Calculated properties

Q: What does binary-encounter-Bethe (BEB) theory on G0W0 levels//ωB97X-D3(BJ) give for gaseous Si(NH2)(NMe2)3 (name: aminotris(dimethylamino)silane) (remark: not checked against measurements)?
A: The electron energy at which the ionization cross section peaks is 73 eV.

Q: What does binary-encounter-Bethe (BEB) theory on G0W0 levels//ωB97X-D3(BJ) give for gaseous Si(CF3)Cl2 (name: dichloro(trifluoromethyl)silicon) (remark: not checked against measurements)?
A: The electron energy at which the ionization cross section peaks is 85 eV.

Q: What does binary-encounter-Bethe (BEB) theory on Hartree-Fock orbitals with an ωB97M-V threshold give for gaseous SnF4(CO) (name: carbonyltetrafluorotin) (remark: not checked against measurements)?
A: The electron energy at which the ionization cross section peaks is 115 eV.

Task: estimate the binary-encounter-Bethe (BEB) theory on G0W0 levels//ωB97X-D3(BJ) result for gaseous SiH2Br2 (name: dibromosilane) (remark: not checked against measurements).
Answer: electron energy at which the ionization cross section peaks 60 eV

Q: What does binary-encounter-Bethe (BEB) theory on G0W0 levels//ωB97X-D3(BJ) give for gaseous BMe2(OAc) (name: (acetato)dimethylborane) (remark: not checked against measurements)?
A: The electron energy at which the ionization cross section peaks is 80 eV.

Q: What does binary-encounter-Bethe (BEB) theory on G0W0 levels//ωB97X-D3(BJ) give for gaseous SeEtF (name: ethylfluoroselenium) (remark: not checked against measurements)?
A: The electron energy at which the ionization cross section peaks is 76 eV.

Q: What does binary-encounter-Bethe (BEB) theory on G0W0 levels//ωB97X-D3(BJ) give for gaseous GaH3(C2H4) (name: (ethylene)trihydridogallium) (remark: not checked against measurements)?
A: The electron energy at which the ionization cross section peaks is 72 eV.

Task: estimate the binary-encounter-Bethe (BEB) theory on G0W0 levels//ωB97X-D3(BJ) result for gaseous In(PH3) (name: (phosphine)indium) (remark: not checked against measurements).
Answer: electron energy at which the ionization cross section peaks 54 eV